Experimentally, Ca2Fe2O5 (Pnma) has a formation enthalpy of -511.3 kcal/mol, or -2.4636 eV/atom (298 K). At the r2SCAN+U level, Ca$_2$Fe$_2$O$_5$ (calcium iron oxide) (Pnma) shows a formation energy of -2.5 eV per atom.